Ag substituting for Pb (site 2 of 3) in Pb3CdSnTe5 (Cm) (1 in 9) was studied in DFT (r2SCAN), where its substitutional energy equals 1.27 eV.
Within DFT (r2SCAN), Nb substituting for Ge in Cu2GeTe3 (Cm) (1 in 5) is found to have a substitutional energy of 0.05 eV.
A substitutional copper impurity at the zinc site in Ta2ZnN4 (I4_1/amd) (1 in 4) was studied in DFT (r2SCAN), where its substitutional energy equals 2.26 eV.
A substitutional tungsten impurity at the hafnium site in ordered Mg0.5Zn0.5Hf0.5Zr0.5 (P4mm) (1 in 8) was studied in DFT-PBEsol, where its substitutional energy equals 1.14 eV.